Calculated properties

## cubic BaTiO₃, uniaxially strained by +2% along [111]
DFT (r2SCAN) results
average electron effective mass: 0.63 m_e
observed: BaTiO3 (P4mm): electron mass = 6.5 m_e (n-type)

## ordered Cd₀.₈Hg₀.₂S (Imm2, no. 44), under biaxial strain of +2% in the (001) plane
PET-MAD-S 1.6+D3(BJ) (machine-learned potential) results
cell volume per atom: 25.3 Å³ per atom